Calculated properties

[r2SCAN] B-type Sc2O3 [C2/m]: nearest neighbours (Sc–O) = 2.04 Å
[r2SCAN] beta-Al2TiO5 [Cmcm]: nearest neighbours (Al–O) = 1.83 Å, nearest neighbours (Ti–O) = 1.83 Å
[r2SCAN] L12 Cu3Ag: nearest neighbours (Cu–Ag) = 2.64 Å, nearest neighbours (Cu–Cu) = 2.64 Å
[r2SCAN] Nd2BiO2 [I4/mmm]: nearest neighbours (Nd–O) = 2.33 Å, nearest neighbours (Nd–Bi) = 3.66 Å
[r2SCAN+U] SrFe2(P2O7)2 [P-1]: nearest neighbours (P–O) = 1.50 Å, nearest neighbours (Fe–O) = 1.95 Å, nearest neighbours (Sr–O) = 2.49 Å
[r2SCAN] hollandite KV4O8: nearest neighbours (V–O) = 1.82 Å, nearest neighbours (K–O) = 2.89 Å
[r2SCAN] Ga2V3O8 [Cmce]: nearest neighbours (Ga–O) = 1.83 Å, nearest neighbours (V–O) = 1.93 Å
[r2SCAN] GdMo2Al4 [I4/mmm]: nearest neighbours (Al–Al) = 2.62 Å, nearest neighbours (Mo–Mo) = 2.67 Å, nearest neighbours (Gd–Al) = 2.91 Å
[r2SCAN+U] WO(PO4) [Pna21]: nearest neighbours (P–O) = 1.52 Å, nearest neighbours (W–O) = 1.79 Å
[r2SCAN+rVV10] Nb3PoI7 [P3m1]: nearest neighbours (Nb–I) = 2.75 Å, nearest neighbours (Nb–Po) = 2.80 Å
[r2SCAN+rVV10] BaCaSbI [R-3m]: nearest neighbours (Ca–Sb) = 3.14 Å, nearest neighbours (Ba–I) = 3.42 Å
[r2SCAN] CuB2S4O16 [P-1]: nearest neighbours (S–O) = 1.41 Å, nearest neighbours (B–O) = 1.46 Å, nearest neighbours (Cu–O) = 1.93 Å
[r2SCAN+rVV10] Rb2Sc2As2O [I4/mmm]: nearest neighbours (Sc–O) = 2.19 Å, nearest neighbours (Sc–As) = 2.82 Å, nearest neighbours (Rb–O) = 3.20 Å
[r2SCAN+rVV10] CoGeTe3 [R-3]: nearest neighbours (Ge–Ge) = 2.39 Å, nearest neighbours (Co–Te) = 2.59 Å
[r2SCAN+rVV10] UOBr2 [Cm]: nearest neighbours (U–O) = 2.23 Å, nearest neighbours (U–Br) = 3.03 Å
[r2SCAN+rVV10] BaSrIrCu [R3m]: nearest neighbours (Ir–Cu) = 2.48 Å, nearest neighbours (Sr–Cu) = 3.12 Å, nearest neighbours (Ba–Ir) = 3.21 Å
[r2SCAN+rVV10] C7H6N4Zn [C2/c]: nearest neighbours (C–H) = 1.08 Å, nearest neighbours (C–N) = 1.34 Å, nearest neighbours (C–C) = 1.39 Å, nearest neighbours (Zn–N) = 1.96 Å
[r2SCAN+rVV10] CoPaTe2 [R3m]: nearest neighbours (Co–Te) = 2.63 Å, nearest neighbours (Co–Pa) = 2.65 Å
[r2SCAN+rVV10] Ac2SnI2 [R-3m]: nearest neighbours (Ac–Sn) = 3.33 Å, nearest neighbours (Ac–I) = 3.44 Å
[r2SCAN] hexagonal BaAl2O4 [P63]: nearest neighbours (Al–O) = 1.74 Å, nearest neighbours (Ba–O) = 2.67 Å
[r2SCAN+rVV10] Tl2InTaCl8 [P2/m]: nearest neighbours (Ta–Cl) = 2.35 Å, nearest neighbours (Tl–Cl) = 2.91 Å, nearest neighbours (In–Cl) = 2.97 Å
[r2SCAN] wollastonite-2M (CaSiO3): nearest neighbours (Si–O) = 1.59 Å, nearest neighbours (Ca–O) = 2.27 Å
[r2SCAN+rVV10] HgPSe2S [P-1]: nearest neighbours (P–S) = 1.97 Å, nearest neighbours (P–Se) = 2.22 Å, nearest neighbours (Hg–Se) = 2.55 Å
[r2SCAN] Cu2NiMn3O8 [R-3m]: nearest neighbours (Mn–O) = 1.91 Å, nearest neighbours (Cu–O) = 1.98 Å, nearest neighbours (Ni–O) = 2.03 Å